Simulation summary

At the HSE06 level, substitutional Cu on the Zr site in baddeleyite (ZrO2) (charge 0, spin 1/2, about C1 symmetry, nucleus: O with 3 Zr at 2.08 to 2.18 Å and 1 O at 2.38 Å, 2.38 Å from the atom with the most spin) shows an oxygen-17 hyperfine interaction tensor eigenvalue closest to zero of -4.94 MHz, an oxygen-17 hyperfine interaction tensor eigenvalue with the middle absolute value of -5.64 MHz, a largest-magnitude principal value of the ¹⁷O hyperfine tensor of -90.6 MHz and an A_iso^core(¹⁷O) of 24.2 MHz.